Calculated properties

crystal & space group & system & theory & remark & result & expt. \\
\hline
trigonal HfVSe₂S₂ & No. 156 & 4 + 4 superlattice & HSE06+D3(BJ) & - & largest on-site spin moment 1.335 Bohr magnetons & - \\
tetragonal Ta₄MoWFe₂ & No. 123 & 2 + 2 superlattice & PBEsol & doubtful: differences from other cells or methods may come from unequal k-meshes, smearings or other settings & largest on-site spin moment 0.962 Bohr magnetons; magnetocrystalline anisotropy energy E_MCA (positive favors an easy axis) 0.217 meV atom⁻¹; K_u 2.287 MJ/m³ & - \\
wolframite-type MnMoO4 & P2/c & - & LDA+U & not the ground state & largest on-site spin moment 4.474 Bohr magnetons & - \\
tetragonal samarium oxide bromide & No. 129 & - & HSEsol & - & largest on-site spin moment 4.917 Bohr magnetons & - \\
tetragonal EuLiTeH & No. 129 & - & mBEEF & - & largest on-site spin moment 6.742 Bohr magnetons & - \\
tetragonal BaEuCu₂Se₂F₂ & No. 99 & 1 + 1 superlattice & MS-PBEl & - & largest on-site spin moment 6.640 Bohr magnetons & - \\
trigonal Ca₂VO₃ & No. 164 & - & mTASK & not the ground state & largest on-site spin moment 2.773 Bohr magnetons & - \\
zircon-type dysprosium orthovanadate & - & - & HSE06 & - & largest on-site spin moment 4.944 Bohr magnetons & ordered moment = 9 μB (for Dy, 1.85 K) \\
tetragonal Rb₂MnBr₂Cl₂ & No. 139 & 1 + 1 superlattice & PBEsol+SOC & not the ground state & largest on-site spin moment 4.418 Bohr magnetons; largest orbital moment magnitude on any atom 0.009 Bohr magnetons & - \\
tetragonal Y₂Co₃RuSi₄ & No. 115 & - & HSE06 & doubtful & largest on-site spin moment 0.793 Bohr magnetons & - \\
tetragonal Mn₂FeIr₂CoAl₂ & No. 115 & - & HISS & - & largest on-site spin moment 4.126 Bohr magnetons & - \\
La2Ce2Au3Ga & Pmm2 & 1 + 1 superlattice & PBEsol & - & largest on-site spin moment 0.793 Bohr magnetons & - \\